{"compound": "VSbF5", "space_group": "C2/c, monoclinic", "method": "HSE06", "theoretical least direct gap [eV]": 2.20, "theoretical band gap with spin-orbit coupling [eV]": 2.15}
{"compound": "Sr3Si2B6O16", "space_group": "P-1, triclinic", "method": "HSE06", "theoretical least direct gap [eV]": 7.81, "theoretical band gap with spin-orbit coupling [eV]": 7.67}
{"compound": "Li4ScF7", "space_group": "F-43m, cubic", "method": "HSE06", "theoretical least direct gap [eV]": 9.65, "theoretical band gap with spin-orbit coupling [eV]": 9.62}
{"compound": "EuV2O6", "space_group": "C2/m", "method": "HSE06", "theoretical least direct gap [eV]": 0.25}
{"compound": "GaV2O5", "space_group": "C2/c, monoclinic", "method": "r2SCAN+U", "theoretical least direct gap [eV]": 0.84}
{"compound": "AcAlPuO6", "space_group": "P312, trigonal", "method": "HSE06", "theoretical least direct gap [eV]": 2.79}
{"compound": "CaGe2VO7", "space_group": "C2", "method": "HSE06", "theoretical least direct gap [eV]": 3.26}
{"compound": "La4Au3O4Cl", "space_group": "Amm2", "method": "HSE06", "theoretical least direct gap [eV]": 2.02, "theoretical band gap with spin-orbit coupling [eV]": 1.35, "theoretical least direct gap with spin-orbit coupling [eV]": 1.93}
{"compound": "Li3Ce3PaS8", "space_group": "R-3m, rhombohedral", "method": "HSE06", "theoretical least direct gap [eV]": 1.40}
{"compound": "AcFe2PaO8", "space_group": "I-4m2, tetragonal", "method": "HSE06", "theoretical least direct gap [eV]": 2.18, "theoretical band gap with spin-orbit coupling [eV]": 1.81}
{"compound": "BaMnFeF7", "space_group": "P21/c, monoclinic", "method": "HSE06", "theoretical least direct gap [eV]": 2.87}
{"compound": "Sr2AlGeP", "space_group": "P21/m", "method": "HSE06", "theoretical least direct gap [eV]": 1.14, "theoretical band gap with spin-orbit coupling [eV]": 0.67}
{"compound": "Sn2VF6", "space_group": "P-3m1, trigonal", "method": "HSE06", "theoretical least direct gap [eV]": 2.20, "theoretical band gap with spin-orbit coupling [eV]": 2.18}
{"compound": "V2SiO4", "space_group": "Fd-3m, cubic", "method": "GW (G0W0 from r2SCAN)", "theoretical least direct gap [eV]": 2.38, "theoretical band gap with spin-orbit coupling [eV]": 2.38, "quasiparticle weight at valence top": 0.69, "quasiparticle weight at conduction bottom": 0.73}
{"compound": "NaTlPu2Cl8", "space_group": "P2/m", "method": "HSE06", "theoretical least direct gap [eV]": 3.41}
{"compound": "praseodymium(III) formate (Pr(HCO2)3)", "space_group": "R3m, rhombohedral", "method": "r2SCAN", "remark": "4f levels left out", "theoretical least direct gap [eV]": 4.77}
{"compound": "Mg2(OH)3Cl", "space_group": "Pnma", "method": "HSE06", "theoretical least direct gap [eV]": 6.84, "theoretical band gap with spin-orbit coupling [eV]": 6.84}
{"compound": "PbU3O8", "space_group": "P-1, triclinic", "method": "HSE06", "theoretical least direct gap [eV]": 1.96}
{"compound": "C12H15NO", "space_group": "P21", "method": "r2SCAN+rVV10", "theoretical least direct gap [eV]": 3.97}
{"compound": "Zn4Mn5Te3O18", "space_group": "C2/c", "method": "HSE06", "theoretical least direct gap [eV]": 1.95, "theoretical band gap with spin-orbit coupling [eV]": 1.95}
{"compound": "Gd3BiRu4O14", "space_group": "R-3m, rhombohedral", "method": "HSE06", "theoretical least direct gap [eV]": 1.62}
{"compound": "CaZnF4", "space_group": "I41/a, tetragonal", "method": "HSE06", "theoretical least direct gap [eV]": 7.76, "theoretical band gap with spin-orbit coupling [eV]": 7.76}
{"compound": "Rb2TlPaTe4", "space_group": "P2/m, monoclinic", "method": "HSE06", "theoretical least direct gap [eV]": 1.46, "theoretical band gap with spin-orbit coupling [eV]": 0.98, "theoretical least direct gap with spin-orbit coupling [eV]": 1.26}
{"compound": "TlNiAsO4", "space_group": "R-3", "method": "HSE06", "theoretical least direct gap [eV]": 4.53, "theoretical band gap with spin-orbit coupling [eV]": 4.39}